Computed values

1. BaRuF6 in R-3m: DFT (PBEsol) volume 14.3 Å³/atom
2. WHf2Si2C5 in R3m: DFT (PBEsol) volume 12.9 Å³/atom
3. Sc8C2N2Se3S in C2/m, No. 12, -3% biaxial strain in the (001) plane: SevenNet-l3i5 (machine-learned potential) volume 15.2 Å³/atom
4. Fe2SrSe4 in I4/m, No. 87, +2.4% biaxial strain in the (001) plane: DFT (r2SCAN) (remark: doubtful) volume 25.7 Å³/atom